Computed values

CaP [P$\bar{6}$2m] | r2SCAN+rVV10 | modulus of elasticity in shear 37 GPa | E 92 GPa
BaPd$_2$In [Pnma] | DFT-LDA | modulus of elasticity in shear 20 GPa | E 55 GPa
Co(NO$_3$)$_2$·2H$_2$O [P2$_1$/c] | r2SCAN+U+rVV10 | modulus of elasticity in shear 18 GPa | E 44 GPa
FeNiPt$_2$ [P4/mmm] | DFT (r2SCAN) | modulus of elasticity in shear 104 GPa | E 272 GPa
YRhGe [Pnma] | DFT (r2SCAN) | modulus of elasticity in shear 61 GPa | E 157 GPa
two-layer pseudowollastonite (CaSiO3) [C2/c] | DFT (r2SCAN) | modulus of elasticity in shear 51 GPa | E 129 GPa
V$_2$Mn$_4$Al$_3$ [P$\bar{3}$m1] | DFT (r2SCAN) | modulus of elasticity in shear 65 GPa | E 162 GPa
Sr$_2$IrO$_5$ [Pnma] | r2SCAN+rVV10 | modulus of elasticity in shear 59 GPa | E 150 GPa